Crystal	Symmetry	System	Theory	Electronic density of states near the Fermi level (within about 0.4 eV) [states/eV per atom]
Sc<sub>3</sub>RuCoGa<sub>4</sub>	P3, No. 143	point defect Co<sub>i</sub><sup>0</sup>, cell size N<sub>atoms</sub> = 27	HSE12s	0.354
Sc<sub>3</sub>HfAl<sub>8</sub>	Cm, No. 8	point defect Hf<sub>Al</sub><sup>0</sup> (site 2 of 4), cell size N<sub>atoms</sub> = 36	r2SCAN	0.533